Simulation summary

When the (100) surface of Mn2Al2Si in P4/nmm is calculated with DFT (r2SCAN), the specific surface energy is 1.66 J/m^2.